Within r2SCAN, AlW3 (space group Pm-3n) is found to have a modulus of rigidity (G) of 155 GPa, a Young modulus of 390 GPa, a Poisson ratio of 0.26, a D_calc of 15.6 g/cc, an incompressibility K of 268 GPa and a universal anisotropy index A^U of 0.28.

Within r2SCAN, Ti3RuPd4 (space group P4/mmm) is found to have a modulus of rigidity (G) of 62.4 GPa, a Young modulus of 169 GPa, a Poisson ratio of 0.35, a D_calc of 9.26 g/cc, an incompressibility K of 189 GPa and a universal anisotropy index A^U of 0.92.

Within r2SCAN, MnNdSi (space group P4/nmm) is found to have a modulus of rigidity (G) of 53.2 GPa, a Young modulus of 129 GPa, a Poisson ratio of 0.21, a D_calc of 6.00 g/cc, an incompressibility K of 74.9 GPa and a universal anisotropy index A^U of 0.26.

Within r2SCAN, tritin tetraoxide (space group Pbam) is found to have a modulus of rigidity (G) of 16.9 GPa, a Young modulus of 44.6 GPa, a Poisson ratio of 0.32, a D_calc of 6.03 g/cc, an incompressibility K of 16.1 GPa and a universal anisotropy index A^U of 18.

Within r2SCAN, Zr5CBi3 (space group P63/mcm) is found to have a modulus of rigidity (G) of 48.1 GPa, a Young modulus of 125 GPa, a Poisson ratio of 0.30, a D_calc of 9.53 g/cc, an incompressibility K of 105 GPa and a universal anisotropy index A^U of 0.12.

GaAuLi2 (space group F-43m) was studied in r2SCAN, where its modulus of rigidity (G) equals 32.1 GPa, its Young modulus equals 83.5 GPa, its Poisson ratio equals 0.30, its D_calc equals 7.93 g/cc, its incompressibility K equals 69.4 GPa and its universal anisotropy index A^U equals 3.4.

YRu2SiC (space group Cmcm) was studied in r2SCAN, where its modulus of rigidity (G) equals 84.1 GPa, its Young modulus equals 221 GPa, its Poisson ratio equals 0.31, its D_calc equals 7.36 g/cc, its incompressibility K equals 193 GPa and its universal anisotropy index A^U equals 0.30.

C8H6BrCl3O (space group P-1) was studied in r²SCAN+rVV10, where its modulus of rigidity (G) equals 4.5 GPa, its Young modulus equals 11.9 GPa, its Poisson ratio equals 0.32, its D_calc equals 2.07 g/cc, its incompressibility K equals 11.0 GPa and its universal anisotropy index A^U equals 2.2.

Within r2SCAN, Ir2Nb2Sr (space group I4/mmm) is found to have a modulus of rigidity (G) of 56.7 GPa, a Young modulus of 150 GPa, a Poisson ratio of 0.32, a D_calc of 10.3 g/cc, an incompressibility K of 139 GPa and a universal anisotropy index A^U of 0.18.

AgYSrTe2Se (space group Cmcm) was studied in r²SCAN+rVV10, where its modulus of rigidity (G) equals 26.4 GPa, its Young modulus equals 66.7 GPa, its Poisson ratio equals 0.26, its D_calc equals 6.00 g/cc, its incompressibility K equals 47.1 GPa and its universal anisotropy index A^U equals 0.15.

Within r²SCAN+rVV10, MoV4Se9S (space group R3m) is found to have a modulus of rigidity (G) of 27.3 GPa, a Young modulus of 68.2 GPa, a Poisson ratio of 0.25, a D_calc of 5.71 g/cc, an incompressibility K of 34.8 GPa and a universal anisotropy index A^U of 4.0.

Within r²SCAN+U, MnVWO6 (space group P-1) is found to have a modulus of rigidity (G) of 64.0 GPa, a Young modulus of 164 GPa, a Poisson ratio of 0.28, a D_calc of 6.33 g/cc, an incompressibility K of 115 GPa and a universal anisotropy index A^U of 0.58.

NaBrO4·H2O (space group C2/c) was studied in r2SCAN, where its modulus of rigidity (G) equals 8.4 GPa, its Young modulus equals 21.7 GPa, its Poisson ratio equals 0.29, its D_calc equals 2.63 g/cc, its incompressibility K equals 16.6 GPa and its universal anisotropy index A^U equals 0.33.

AlRhZr (space group Pnma) was studied in r2SCAN, where its modulus of rigidity (G) equals 42.6 GPa, its Young modulus equals 117 GPa, its Poisson ratio equals 0.37, its D_calc equals 7.13 g/cc, its incompressibility K equals 153 GPa and its universal anisotropy index A^U equals 1.6.

Ir3Co3Ta2 (space group Pmmm) was studied in r2SCAN, where its modulus of rigidity (G) equals 138 GPa, its Young modulus equals 352 GPa, its Poisson ratio equals 0.28, its D_calc equals 17 g/cc, its incompressibility K equals 259 GPa and its universal anisotropy index A^U equals 0.87.

SnZrAgS4 (space group Imma) was studied in r2SCAN, where its modulus of rigidity (G) equals 21.5 GPa, its Young modulus equals 58.2 GPa, its Poisson ratio equals 0.35, its D_calc equals 4.60 g/cc, its incompressibility K equals 65.5 GPa and its universal anisotropy index A^U equals 0.72.

K3NpO4(OH)2·2H2O (space group P21/c) was studied in r2SCAN, where its modulus of rigidity (G) equals 16.0 GPa, its Young modulus equals 41.5 GPa, its Poisson ratio equals 0.30, its D_calc equals 3.71 g/cc, its incompressibility K equals 33.7 GPa and its universal anisotropy index A^U equals 0.29.

Within r²SCAN+rVV10, CrVS4 (space group P-6m2) is found to have a modulus of rigidity (G) of 29.5 GPa, a Young modulus of 72.7 GPa, a Poisson ratio of 0.23, a D_calc of 3.68 g/cc, an incompressibility K of 35.0 GPa and a universal anisotropy index A^U of 5.2.

Within r2SCAN, Ru5CoTa6 (space group C2/m) is found to have a modulus of rigidity (G) of 87.5 GPa, a Young modulus of 236 GPa, a Poisson ratio of 0.35, a D_calc of 14.7 g/cc, an incompressibility K of 257 GPa and a universal anisotropy index A^U of 0.17.

Al2AuAgTe4 (space group I-42m) was studied in r²SCAN+rVV10, where its modulus of rigidity (G) equals 16.7 GPa, its Young modulus equals 45.4 GPa, its Poisson ratio equals 0.36, its D_calc equals 6.03 g/cc, its incompressibility K equals 54.5 GPa and its universal anisotropy index A^U equals 0.72.

Ni2Ta4N (space group Fd-3m) was studied in r2SCAN, where its modulus of rigidity (G) equals 126 GPa, its Young modulus equals 326 GPa, its Poisson ratio equals 0.29, its D_calc equals 14.8 g/cc, its incompressibility K equals 260 GPa and its universal anisotropy index A^U equals 0.00.

Ni4Ca2SiP3 (space group P4mm) was studied in r2SCAN, where its modulus of rigidity (G) equals 76.7 GPa, its Young modulus equals 190 GPa, its Poisson ratio equals 0.24, its D_calc equals 5.06 g/cc, its incompressibility K equals 122 GPa and its universal anisotropy index A^U equals 0.28.

Within r2SCAN, YCu3O8Se2Cl (space group Pmmn) is found to have a modulus of rigidity (G) of 35.4 GPa, a Young modulus of 94.3 GPa, a Poisson ratio of 0.33, a D_calc of 4.80 g/cc, an incompressibility K of 93.8 GPa and a universal anisotropy index A^U of 0.11.

Within r²SCAN+U, Sr6YCrB6O18 (space group R-3) is found to have a modulus of rigidity (G) of 49.2 GPa, a Young modulus of 125 GPa, a Poisson ratio of 0.27, a D_calc of 4.31 g/cc, an incompressibility K of 89.0 GPa and a universal anisotropy index A^U of 0.20.

Within r2SCAN, Ti4MnS8 (space group C2/m) is found to have a modulus of rigidity (G) of 40.0 GPa, a Young modulus of 95.7 GPa, a Poisson ratio of 0.20, a D_calc of 3.44 g/cc, an incompressibility K of 49.4 GPa and a universal anisotropy index A^U of 0.86.

Within r2SCAN, GaNi6V (space group P4/mmm) is found to have a modulus of rigidity (G) of 109 GPa, a Young modulus of 281 GPa, a Poisson ratio of 0.29, a D_calc of 8.98 g/cc, an incompressibility K of 222 GPa and a universal anisotropy index A^U of 0.66.

Na2Zn(SeO4)2·2H2O (space group P-1) was studied in r2SCAN, where its modulus of rigidity (G) equals 24.5 GPa, its Young modulus equals 62.8 GPa, its Poisson ratio equals 0.29, its D_calc equals 3.52 g/cc, its incompressibility K equals 47.7 GPa and its universal anisotropy index A^U equals 0.62.

Ca5Ge2P (space group I4/mcm) was studied in r2SCAN, where its modulus of rigidity (G) equals 32.9 GPa, its Young modulus equals 79.3 GPa, its Poisson ratio equals 0.20, its D_calc equals 3.01 g/cc, its incompressibility K equals 43.9 GPa and its universal anisotropy index A^U equals 0.29.

Within r2SCAN, Th2BO8P (space group P21/c) is found to have a modulus of rigidity (G) of 61.3 GPa, a Young modulus of 162 GPa, a Poisson ratio of 0.32, a D_calc of 7.73 g/cc, an incompressibility K of 142 GPa and a universal anisotropy index A^U of 0.43. As measured, Th2BO8P (P21/c) has a density of 7.82 g/cm³ (monoclinic, single crystal, calculated from X-ray cell).

YTa2CrC4 (space group Cmcm) was studied in r2SCAN, where its modulus of rigidity (G) equals 124 GPa, its Young modulus equals 317 GPa, its Poisson ratio equals 0.28, its D_calc equals 9.45 g/cc, its incompressibility K equals 235 GPa and its universal anisotropy index A^U equals 0.57.

C8H11NO3S2 (space group P-1) was studied in r²SCAN+rVV10, where its modulus of rigidity (G) equals 6.2 GPa, its Young modulus equals 15.7 GPa, its Poisson ratio equals 0.27, its D_calc equals 1.55 g/cc, its incompressibility K equals 11.2 GPa and its universal anisotropy index A^U equals 2.2.

Within r2SCAN, GaRu2Ge (space group P4/mmm) is found to have a modulus of rigidity (G) of 88.2 GPa, a Young modulus of 235 GPa, a Poisson ratio of 0.33, a D_calc of 10.6 g/cc, an incompressibility K of 230 GPa and a universal anisotropy index A^U of 0.35.